We ran PBEsol on the (010) face of monoclinic W4Ni3 (Cm) (4.0 Å thick) (remark: doubtful: the cell's symmetry or starting geometry may have kept it from a lower structure) and found that its work function Φ is 4.49 eV.

When the (110) face of tetragonal ordered Zr0.8Ti0.2N (I4/m) (10.0 Å thick) is calculated with PBEsol, the work function Φ is 2.38 eV.

When the (101) surface of CoNi2Ga3 (P4/mmm) (10.7 Å film) is calculated with HSEsol, the work function Φ is 4.33 eV.

We ran HSE06 on the (10-10) face of trigonal MgYAl4 (P-3m1) (14.3 Å thick) and found that its work function Φ is 3.45 eV.

When the (110) surface of Hf3RuPd2 (P4/mmm) (6.8 Å film) is calculated with LDA, the work function Φ is 3.89 eV.

When the (001) face of monoclinic Fe2Ir (C2/m) (11.7 Å thick) is calculated with r2SCAN, the work function Φ is 4.76 eV.

We ran r2SCAN+SOC on the (110) face of cubic TaOsSb (F-43m) (6.5 Å thick) and found that its work function Φ is 4.34 eV.

We ran r2SCAN on the (010) face of monoclinic V2IrTe6 (C2/m) (5.9 Å thick) and found that its work function Φ is 5.02 eV.

When the (001) face of cubic SrPtIn (P2_13) (14.0 Å thick) is calculated with vdW-DF3-opt1, the work function Φ is 3.78 eV.

When a film, in (100) orientation, of Ta3WMo2 (thickness ≈ 9 Å, indices referred to the ordered cell) is calculated with TM, the work function Φ is 4.80 eV.

When the (010) face of monoclinic TiAg2Cu3Al4 (Cm) (4.1 Å thick) is calculated with r2SCAN, the work function Φ is 4.42 eV.

When the (110) face of cubic Sc2IrCo (Fm-3m) (6.7 Å thick) is calculated with r2SCAN, the work function Φ is 4.14 eV.

When the (10-10) face of hexagonal TiAl2 (P6_3/mmc) (8.8 Å thick) is calculated with PBEsol, the work function Φ is 4.13 eV.

We ran HSEsol on the (010) face of monoclinic Sr3Au2Ga4 (C2/m) (4.5 Å thick) and found that its work function Φ is 2.77 eV.

When the (001) face of tetragonal Ca4In2O (I4_1/amd) (6.8 Å thick) is calculated with HSE06 (remark: doubtful), the work function Φ is 3.10 eV.

When the (001) face of orthorhombic W6Mo (Fmmm) (15.6 Å thick) is calculated with AM05, the work function Φ is 4.40 eV.